DFT results

We ran r²SCAN+rVV10 on reconstructed clean C54-TiSi2(001) after adsorption of 5.1 O per nm² (cell area 1.57 nm²) (remark: a rebuilt layer, which a real surface needn't reach; from a provisional projection) and found that its mean ICOHP of the intact back bonds to Si, Ti before the modification (surface Si bonded to 1 O of the added atoms) is -3.04 eV and its mean ICOHP of the intact back bonds to Si, Ti after the modification (surface Si bonded to 1 O of the added atoms) is -2.42 eV.